Computed values

Within r²SCAN, Ba2SrRuS6 [I4/m] is found to have a spin polarization P close to the Fermi level of -9.00 % and a maximum local spin moment of 0.108 μ_B.
MoWTl2O8 [Pmmm] was studied in r²SCAN, where its electronic DOS in a window of about ±0.4 eV centered on the Fermi energy equals 0.283 states/eV per atom and its energy relative to the Immm ordering equals 13.46 meV per atom.
Within PBEsol, TiV5Mo2 [I4/mmm] is found to have a bulk elastic modulus of 204 GPa.
Within PBEsol, SrMg₂NiF₈ [P2/m] (UUD spin structure) is found to have a total magnetic moment per atom of 0.06 μB/atom.